Computed values

compound; space group; case; functional; remark; result
Sn2HgAu9; #5; +3% biaxial strain in the (001) plane; DFT-r2SCAN; -; "first-shell Sn bond distance (max.) 3.427 Å; strain component in the direction normal to (001) -3.682 %"
Pb2CGe; R3m; +1.8% shear strain between [0001] and [1-100]; SCAN; doubtful: it includes the strain energy of another functional's geometry; strain energy 0.588 meV per atom
WMoS3Se; Cm; -; PBE+D3(BJ); -; calculated band gap E_g 0.84 eV
FeCoNi; I4mm; -; PET-OMat-S (machine-learned potential); -; "C11 178.8 GPa; C12 213.8 GPa; C13 155.9 GPa; C33 201.8 GPa; C44 108.8 GPa"